Formula  Space group  System  Method  Remark  Result
ordered Al0.5Ga1.5S3  P1, No. 1  -  PET-OMAD-S (machine-learned potential)  -  lowest zone-center optical phonon frequency (negative if imaginary) 71.03 1/cm
Al4AsS3  I4/mmm, No. 139  uniaxial strain ε = +1.2% along [001]  PBEsol  without LO-TO splitting  maximum zone-center phonon frequency (no LO-TO splitting) 297 1/cm
B19 NbPt  -  -  SevenNet-0 (machine-learned potential)  -  volume 16.7 Å³ per atom
Ni3Pb  P63/mmc, No. 194  -  PBEsol  -  K0 165 GPa
Sb2V  I4/mcm, No. 140  under biaxial strain of -3% in the (110) plane  r2SCAN+D3(BJ)  -  density of states N(E) averaged over approximately EF ± 0.2 eV 0.642 states/eV per atom; total energy per atom referenced to zero strain 29.80 meV atom⁻¹; mean in-plane normal stress in the tension-positive convention -8.633 GPa
HfTaZn  Fmmm, No. 69  -  HSE06  -  density of states N(E) averaged over approximately EF ± 0.2 eV 0.645 states/eV per atom
WRu  Pmma  on the lattice of WPt  MS-PBEl  -  density of states N(E) averaged over approximately EF ± 0.2 eV 1.214 states/eV per atom; average band velocity magnitude at EF 3.484 10⁵ m/s
ordered NbW0.5Mo0.5  P4/mmm, No. 123  -  MACE-MPA-0 (machine-learned potential)  -  modulus of rigidity (Hill average) 75.88 GPa; Hill Young's modulus EH 207.7 GPa; c11 467.9 GPa; c12 161.5 GPa; c13 162.8 GPa; c33 465.9 GPa
Mn3Ni  Pm-3m, No. 221  -  PBEsol  doubtful  lowest zone-center optical phonon frequency (negative if imaginary) 54.21 1/cm
Ba2O3Sr  Cmcm, No. 63  external pressure of 6 GPa  HSE06  -  volume 18.0 Å³ per atom
H6Rb2Sn  P-3m1, No. 164  -  LDA  -  directional harmonic mean hole mass ⟨1/mh*⟩⁻¹ 0.772 m_0
NbW4  I4/mmm, No. 139  -  r2SCAN+SOC  -  density of states N(E) averaged over approximately EF ± 0.2 eV 0.317 states/eV per atom
Bi2O6PbTi  R3, No. 146  same cell size and shape as PbBi2ZrO6  MACE-MPA-0 (machine-learned potential)  -  lowest zone-center optical phonon frequency (negative if imaginary) 57.58 1/cm
FeInLa3  P4mm, No. 99  -  AM05  -  density of states N(E) averaged over approximately EF ± 0.2 eV 0.847 states/eV per atom
B2 RhAl  Pm-3m  +2% uniaxial strain along [110], other dimensions held  v2-sregTM  -  density of states N(E) averaged over approximately EF ± 0.2 eV 0.300 states/eV per atom; average band velocity magnitude at EF 5.267 10⁵ m/s
CuLuSe2  C2/m, No. 12  -  PET-OMAD-S (machine-learned potential)  -  volume 21.3 Å³ per atom